First-principles data

- beta-gallium(III) oxide (C2/m), Ga vacancy paired with substitutional Be on the Ga site, charge -1, spin 1/2, on the Ga site with 4 O at a mean 1.84 Å and the Ga site with 6 O at a mean 2.00 Å, about C1 symmetry, nucleus: Ga with 5 O at 1.86 to 2.05 Å, 2.72 Å from the atom with the most spin: r²SCAN on HSE06 geometries (remark: this charge is never the stable one; the ground state is unsure) C_Q(⁶⁹Ga) 17.1 MHz, atomic spin population (Voronoi partitioning) 0.002 electrons
- hexagonal gallium nitride, substitutional B on the Ga site paired with substitutional Al on the Ga site, charge +1, spin 1/2, about Cs symmetry, nucleus: Ga with 4 N at 1.93 to 1.95 Å, 1.94 Å from the atom with the most spin, mean of 2 alike: r²SCAN on HSE06 geometries C_Q(⁶⁹Ga) 12.2 MHz, atomic spin population (Voronoi partitioning) -0.007 electrons